Computed values

trigonal Ca₂IrC₂ (space group P3̄m1), 193Ir Mössbauer spectrum by r2SCAN => Ir quadrupole splitting -10.32 mm/s, Ir-site V_zz -66.9 ×10²¹ V/m², Ir-site field-gradient asymmetry parameter 0.00